Simulation summary

With r²SCAN+rVV10, we obtain for a neutral silicon vacancy (V_{Si}) in ThCo9Si2 (space group I4_1/amd, No. 141) (vs. pure elements, 24 atoms/cell) (remark: doubtful: it includes the strain energy of another functional's geometry) a ΔE_f of 2.6 eV. Calculations on a neutral La-on-Ga antisite (site 1 of 4) in La2Au3Ga5 (space group P-4m2) (30-atom cell, from the pure elements) with MACE-MPA-0 (machine-learned potential) yield a ΔE_f of 0.0 eV. Calculations on a neutral nitrogen vacancy (V_{N}) (site 5 of 5) in ordered In0.8Al0.2N (space group Cm, No. 8) (vs. pure elements, 30 atoms/cell) with r2SCAN yield a ΔE_f of 2.5 eV. Calculations on a neutral tantalum vacancy (V_{Ta}) in Ta2Pd9Ga (space group P4/mmm, No. 123) (vs. pure elements, 24 atoms/cell) with SOGGA (remark: doubtful: it includes the strain energy of another functional's geometry) yield a ΔE_f of 2.4 eV. Calculations on a neutral selenium vacancy (V_{Se}) (3-fold site) in Cr4GeSe8 (space group F-43m, No. 216) (vs. pure elements, 26 atoms/cell) with PBEsol yield a ΔE_f of 2.1 eV. With r²SCAN+SOC, we obtain for a neutral gallium vacancy (V_{Ga}) in Au5AgGa2 (space group I4/mcm, No. 140) (vs. pure elements, 32 atoms/cell) (remark: doubtful: it includes the strain energy of another functional's geometry) a ΔE_f of 0.0 eV. Calculations on a neutral indium vacancy (V_{In}) in Ni8In2Bi (space group P4/mmm, No. 123) (vs. pure elements, 44 atoms/cell) with BEEF-vdW (remark: doubtful: it includes the strain energy of another functional's geometry) yield a ΔE_f of 1.9 eV. With SCAN+rVV10, we obtain for a neutral niobium vacancy (V_{Nb}) (site 1 of 3) in ordered Ta0.375Nb0.625P (space group P1, No. 1) (vs. pure elements, 32 atoms/cell) (remark: doubtful: it includes the strain energy of another functional's geometry) a ΔE_f of 4.9 eV. With PBEsol, we obtain for a neutral hafnium-on-zirconium antisite defect (Hf_{Zr}) in Hf3ZrSb2As2 (space group P3m1, No. 156) (vs. pure elements, 32 atoms/cell) a ΔE_f of 0.4 eV. Calculations on a neutral selenium vacancy (V_{Se}) in YInSe3 (space group R3c, No. 161) (vs. pure elements, 30 atoms/cell) with optB86b-vdW (remark: doubtful: it includes the strain energy of another functional's geometry) yield a ΔE_f of 2.0 eV. Calculations on neutral interstitial chlorine (Cl_{i}) in Tl2MnGeCl6 (space group R-3, No. 148) (vs. pure elements, 30 atoms/cell) with LDA (remark: not the ground state; doubtful: it includes the strain energy of another functional's geometry) yield a ΔE_f of -0.8 eV. Calculations on a neutral tungsten vacancy (V_{W}) (site 1 of 5) in ordered W0.625Mo0.375 (space group Pmm2, No. 25) (W-rich case, periodic cell with 32 atoms) with OFR2 (remark: doubtful: it includes the strain energy of another functional's geometry) yield a ΔE_f of 3.5 eV. With PET-OMat-S (machine-learned potential), we obtain for a neutral W-on-Co antisite (next to 2 Co, 6 Rh, 2 Ti and 2 W) in TiWRh3Co3 (space group P-4m2) (32-atom cell, from the pure elements) a ΔE_f of 1.1 eV. Calculations on a neutral La vacancy in LaYGa2Al2 (space group P-3m1) (24-atom cell, from the pure elements) with r2SCAN yield a ΔE_f of 4.4 eV. With LDA, we obtain for a neutral rubidium vacancy (V_{Rb}) in RbMnCl2Br (space group I4/mcm, No. 140) (vs. pure elements, 40 atoms/cell) (remark: doubtful: it includes the strain energy of another functional's geometry) a ΔE_f of 4.7 eV. Calculations on neutral copper at an interstitial site (Cu_{i}) in Ba3Hf2VO9 (space group P-3m1, No. 164) (vs. pure elements, 30 atoms/cell) with HSE06 (remark: doubtful: it includes the strain energy of another functional's geometry) yield a ΔE_f of 3.4 eV. With PBEsol, we obtain for a neutral iron-on-palladium antisite defect (Fe_{Pd}) in FePd3 (space group P6_3/mmc, No. 194) (Fe-rich case, periodic cell with 24 atoms) a ΔE_f of 0.2 eV. With PBEsol, we obtain for neutral interstitial strontium (Sr_{i}) in Ba3SrPt3 (space group R-3, No. 148) (vs. pure elements, 28 atoms/cell) a ΔE_f of -1.1 eV. Calculations on neutral hydrogen at an interstitial site (H_{i}) in Ca2Cu2AsSb (space group P-6m2, No. 187) (vs. pure elements, 24 atoms/cell) with PBEsol yield a ΔE_f of 0.2 eV. Calculations on a neutral germanium vacancy (V_{Ge}) in Ag2HgGeS2Te2 (space group Fmm2, No. 42) (vs. pure elements, 32 atoms/cell) with PET-OMAD-S (machine-learned potential) yield a ΔE_f of 2.0 eV. With PBEsol, we obtain for a neutral zinc vacancy (V_{Zn}) in Pt2Cu5Zn (space group Pbam, No. 55) (vs. pure elements, 32 atoms/cell) a ΔE_f of 2.3 eV. Calculations on a neutral platinum vacancy (V_{Pt}) in CaPt4P2 (space group P4_2/mnm, No. 136) (vs. pure elements, 28 atoms/cell) with LAK (remark: doubtful: it includes the strain energy of another functional's geometry) yield a ΔE_f of 0.1 eV. With PET-MAD-S 1.6 (machine-learned potential), we obtain for a neutral selenium vacancy (V_{Se}) (site 3 of 3) in TaPtSSe3 (space group P3m1, No. 156) (vs. pure elements, 24 atoms/cell) (remark: doubtful: it includes the strain energy of another functional's geometry) a ΔE_f of 2.1 eV. With HSE06, we obtain for a neutral P vacancy (next to 4 In) in In4AlP2Sb3 (space group P1) (30-atom cell, from the pure elements) (remark: doubtful: it includes the strain energy of another functional's geometry) a ΔE_f of 2.6 eV.